formula; space group; system; method; result
titanium disilicide; -; (001) surface slab, ≈7-Å-thick layer; GGA-PBEsol; work function Φ 4.49 eV
AgCuAl; P3m1; (11-20) surface, 5.6 Å film; revPBE+D3(BJ); N(E) within ~0.2 eV of EF 0.382 states/eV per atom
monoclinic lithium zinc orthogermanate; Pc; N on the O site (N_O) (site 3 of 4), N doping level: 6.25%; GGA-PBE; "computed widest band gap in the vicinity of the Fermi level 1.986 eV; computed E_LUMO − E_HOMO 0.625 eV"
rhombohedral Pb₂SSe; R-3m; -; GGA-PBEsol; cell volume per atom 26.9 Å^3/atom